Calculated properties

With PBEsol, we obtain for Ag4B4TeSSe6 in P1 an average electron effective mass of 0.31 m0.
Calculations on the (1 1 0) facet of zinc orthostannate in Cmmm (4.8 Å film) with r2SCAN yield a calculated lowest direct bandgap of 2.199 eV.
Calculations on a neutral aluminum vacancy (V_Al) in AlTi4GeC2 in P-6m2 (32-atom cell) with PBEsol yield an electronic density of states near the Fermi level (within about 0.4 eV) of 0.515 states/eV per atom.
Calculations on a chlorine atom occupying a selenium lattice site (Cl_Se) (next to 3 Mg and 3 Sc) in ScMgSe2 in P-3m1 (1 in 18) with SevenNet-0 (machine-learned potential) yield a substitution energy E_sub of 0.5 eV.
With PBEsol, we obtain for a neutral Sn vacancy in Sr3Ir4Sn4 in I-42m (33-atom cell) an electronic density of states near the Fermi level (within about 0.4 eV) of 0.544 states/eV per atom.
With HSE06, we obtain for the (11-20) surface of MgYPt2Si2 in P-3m1 (4.2 Å film) a work function of 4.1 eV.
With PBEsol, we obtain for the (0 0 1) facet of CuNi2 in I4_1/amd (20.9 Å film) a work function of 5.0 eV.
With r2SCAN, we obtain for a tantalum atom occupying a niobium lattice site (Ta_Nb) (site 1 of 5) in RhMoNb14 in P4/mmm (1 in 28) an a of 6.528 Å, a lattice constant c of 6.557 Å, an average distance from the dopant site to its 8 nearest neighbors of 2.847 Å and a volumetric strain based on volume per atom of -0.003 %.
Calculations on HfSc3C2S2 in P3m1 with HISS yield a calculated Eg of 0.0 eV.
Calculations on a cadmium atom occupying a magnesium lattice site (Cd_Mg) (site 2 of 3) in Y2Mg9Sr in C2/m (1 in 27) with PBEsol yield a substitution energy E_sub of -0.5 eV.
Calculations on an indium atom occupying a titanium lattice site (In_Ti) in TiZrSeTe3 in Pm (1 in 4) with LDA (remark: doubtful: it includes the strain energy of another functional's geometry) yield a substitution energy E_sub of 2.3 eV.
Calculations on PtPdRb2O4 in Amm2 with PBEsol yield a compression modulus of 31 GPa.
With SG4, we obtain for Ga2Pd5Mg in Fmmm an electronic density of states near the Fermi level (within about 0.4 eV) of 0.359 states/eV per atom.
With TM, we obtain for a neutral antimony vacancy (V_Sb) (site 1 of 3) in Al6Ga2As5Sb3 in Cm (48-atom cell) a maximum local spin moment of 0.049 Bohr magnetons.
With r2SCAN, we obtain for a neutral calcium vacancy (V_Ca) in CrCa2PO7 in Cm (33-atom cell) an average displacement of first-nearest-neighbor atoms away from the defect site of 0.394 Å and a max. displacement of host atoms of 0.851 Å.
Calculations on CoFePI in Pmm2 with rev-vdW-DF2 yield a volume per atom of 18 Å³ per atom.